Formula  Symmetry  System  Method  Result
orthorhombic TiIrCu  Cmcm  -  PBEsol  lowest zone-center optical phonon frequency (negative if imaginary) 47.75 cm^-1
monoclinic Al3PAsSb  Cm  -  PBEsol  lowest zone-center optical phonon frequency (negative if imaginary) 46.39 cm^-1
SnZn4Te2Se3  Cm  -  PET-OMAD-S (machine-learned potential)  lowest zone-center optical phonon frequency (negative if imaginary) 35.52 cm^-1
BaAg2SnS4  I222  -3.6% uniaxial strain along [010], other dimensions held  HSE06  lowest zone-center optical phonon frequency (negative if imaginary) 28.37 cm^-1
BaSrHfS4  P21/m  -  PBEsol  lowest zone-center optical phonon frequency (negative if imaginary) -62.31 cm^-1; average high-frequency dielectric constant 5.072; long-wavelength index of refraction (isotropic average) 2.252
tetragonal Li5Cu  P4/mmm  using the Ag5Cu cell parameters  HSE06  lowest zone-center optical phonon frequency (negative if imaginary) 72.32 cm^-1
Hf2N2Se  P63/mmc  -  PBEsol  lowest zone-center optical phonon frequency (negative if imaginary) 53.66 cm^-1; average high-frequency dielectric constant 9.710; average κL at room temperature 17.91 W m⁻¹ K⁻¹; basal-plane (⊥ c) lattice thermal conductivity at room temperature 22.04 W m⁻¹ K⁻¹; lattice thermal conductivity κL along c at room temperature 9.642 W m⁻¹ K⁻¹; average lattice thermal conductivity of the isotopically pure crystal at room temperature 19.56 W m⁻¹ K⁻¹
orthorhombic Na2LiTlI4  Cmmm  +1% (010) biaxial strain, out-of-plane dimension fixed  LDA  lowest zone-center optical phonon frequency (negative if imaginary) 32.40 cm^-1; average high-frequency dielectric constant 4.605; long-wavelength index of refraction (isotropic average) 2.146
orthorhombic Mg2Cd2SSe2Te  Amm2  -  r2SCAN  lowest zone-center optical phonon frequency (negative if imaginary) 36.11 cm^-1; average high-frequency dielectric constant 5.315; long-wavelength index of refraction (isotropic average) 2.305
A15 V3Al  -  under uniaxial strain of +1.5% in the [110] direction  MACE-MPA-0 (machine-learned potential)  lowest zone-center optical phonon frequency (negative if imaginary) 78.51 cm^-1
monoclinic Na2HgTe2  P2_1/m  using the In2HgTe2 cell parameters  PBEsol  lowest zone-center optical phonon frequency (negative if imaginary) -94.93 cm^-1
trigonal GeRu2O6  P-31m  using the PbRu2O6 cell parameters  HSE06  lowest zone-center optical phonon frequency (negative if imaginary) -271.4 cm^-1
hexagonal Ca3SeC3  P-6m2  -  B3LYP  lowest zone-center optical phonon frequency (negative if imaginary) 82.01 cm^-1
triclinic Mg2ScWS3O3  P1  -  PBEsol  lowest zone-center optical phonon frequency (negative if imaginary) 107.9 cm^-1
hexagonal Kr (krypton)  P6_3/mmc  at 1 GPa  rVV10  lowest zone-center optical phonon frequency (negative if imaginary) 36.99 cm^-1
orthorhombic HgCd2Sn2Te5  Imm2  using the HgPb2Sn2Te5 cell parameters  PBEsol  lowest zone-center optical phonon frequency (negative if imaginary) 13.68 cm^-1